Computed values

Q: What does HSE06-D3(BJ)//r²SCAN+rVV10 give for the reaction Zr(C2H5)* + 3 F* → Zr vacancy + ZrF3(C2H5)(g) at a top Zr atom (originally bonded to 6 F; already out on the surface, 6.4 Å from its lattice site) on fluorinated monoclinic ZrO2(-111), with 18.0 F per nm² (in a rebuilt form of the surface, 1.33 nm² cell) (remark: not checked against measurements; includes a rearrangement of the surface; the surface has many rebuilt forms, and lower ones may exist; the surface is metastable, as it has a lower form)?
A: The desorption energy of the etching product is 2.36 eV.

Task: estimate the HSE06 on r²SCAN geometries result for a Ga atom (bonded to 4 O at 1.82 to 1.99 Å) in amorphous In-Ga oxide (In:Ga = 1:2) (defect-free, quenched sample 4) (remark: such values missed their lab check; a learned potential made the glass).
Answer: ⁷¹Ga quadrupole coupling C_Q (eQV_zz/h) -29.2 MHz

Q: What does DFT-HSE06 give for the V_Si-C_Si complex in 3C-carborundum [F-43m] (3C polytype, charge -1, spin 3/2, about Cs symmetry, nucleus: Si with 4 C at 1.87 to 1.91 Å, 1.89 Å from the atom with the most spin, mean of 2 alike) (remark: the isotropic part lacks core polarization)?
A: The smallest-magnitude principal value of the ²⁹Si hyperfine tensor is 11.0 MHz, the median-magnitude eigenvalue of A(²⁹Si) is 11.3 MHz and the largest-magnitude principal value of the ²⁹Si hyperfine tensor is 12.0 MHz.

Task: estimate the r²SCAN+rVV10//rev-vdW-DF2 result for SiH4* on CsCl-structured RuSi(110), Ru/Si-terminated, precovered with 13.4 O nm⁻² (0.97 nm² surface supercell) (remark: the same calculation in rev-vdW-DF2 missed its lab check on clean surfaces; the surface itself rearranges; the layer rearranges into a lower form than its reference; it may split as it lands; may include a further rebuilding of the surface).
Answer: adsorption energy (negative values indicate binding) -0.29 eV

Q: What does LAK on r²SCAN geometries give for an O atom (bonded to 1 In, 1 Ga and 1 Zn; 2.91 Å from the defect) at interstitial H (charge -1; as H on metal; nearest metals Ga at 1.6 Å, Ga at 2.0 Å, Ga at 2.9 Å, In at 3.0 Å and Zn at 3.3 Å) in amorphous multicomponent oxide with In, Ga and Zn cations in a mole ratio of 1:3:6 (remark: such values missed their lab check; a learned potential made the glass; usually not the lowest form at this charge)?
A: The ¹⁷O NMR quadrupolar coupling parameter C_Q is 4.41 MHz.

Task: estimate the harmonic transition-state theory on rev-vdW-DF2 result for CH3OH* → CH3* + OH* on CO-precovered Rh(211) (9.4 CO/nm²) (1.07 nm² surface supercell) (remark: this method missed its lab check on clean surfaces' barriers; the layer rearranges into a higher form than its reference, and a lower one may exist).
Answer: common logarithm of the rate constant of the back reaction in s⁻¹ per site, at 300 °C and unit coverages -1.3

Q: What does DFT-r2SCAN give for an O atom (bonded to 2 In and 2 Zn; 3.53 Å from the defect) at an O vacancy holding one H (charge +1; as H on metal; the missing O was bonded to 4 In; nearest metals In at 2.1 Å, In at 2.2 Å, In at 2.4 Å, In at 2.8 Å and Zn at 3.7 Å) in amorphous oxide of In and Zn in the atomic ratio 2:1 (remark: not checked against measurements; a learned potential made the glass; the structure isn't a minimum in HSE06; without the cell's charged background, about 0.2 eV higher per unit of positive charge; with the core hole its sign may differ)?
A: The initial-state O 1s core-level binding energy shift relative to the O average in the defect-free film is 0.18 eV and the initial-state O 1s core-level shift (CLS) from the same atom's binding energy in the pristine structure is -0.05 eV.

Task: estimate the DFT-HSE06 result for C on Si's site next to Zr on Si's site in alpha-quartz SiO2 [P3221] (charge -1, spin 1/2, about C1 symmetry, nucleus: O with 1 C at 1.38 Å and 1 Si at 1.63 Å, 1.38 Å from the atom with the most spin) (remark: a lower, rearranged state exists).
Answer: p-orbital spin population in the atom's PAW sphere 0.066 electrons

Q: What does HISS give for interstitial hydrogen in amorphous indium hafnium oxide (In:Hf = 5:1) (number of atoms: 155, sample index: 1, Fermi level: CBM, reference: ½H2) (remark: a learned potential made the glass; the activation energy is too high, to judge by measurements on In-Ga-Zn oxides)?
A: The combined formation (lowest) and long-range migration energy, E_f + E_b, in the +1 charge state is 0.70 eV.

Q: What does ωB97M-V/SMD//B3LYP-D4 give for the aqueous cleavage of the Si-Si bond of Si(OH)3-Si(SiH3)2GeH3 (a cluster model of SiGe) by OH⁻ (3 further explicit waters, etchant at 1 mol/L, associative path) (remark: this method missed its lab check)?
A: The product complex (PC) electronic energy relative to infinitely separated reactants is -176.0 kJ mol⁻¹.

Task: estimate the RPBE//rev-vdW-DF2 result for the reaction Co(tmeda)Cl2* + O* → Co(CH3N(CH3)CH2CHN(CH3)CH3)Cl2* + OH* on Co(0001) (tmeda: tetramethylethylenediamine) (remark: a bond is so stretched that an adsorbate may be little more than its pieces; the barrier may be far too high, as the path may not begin at the reactant's lowest pose; further bonds break past the saddle).
Answer: E_act vs. separately adsorbed reactants 2.50 eV

Task: estimate the LDA on r²SCAN+rVV10 geometries result for Y-doped 180° (010) domain wall (Y on the Hf site) in the polar orthorhombic Pca2_1 phase of HfO2 (tetragonal-preserving, in-register wall, +1% biaxial strain normal to the polar direction, q=-1, defect at (0, 0, 0) in non-polar parent coordinates, wall area per defect 53 Å²) (remark: not checked against measurements; uncorrected for its images' field, which can attract the wall).
Answer: defect–domain-wall binding energy (positive = attractive) 0.023 eV and absolute difference in defect energy between the two domains 0.000 eV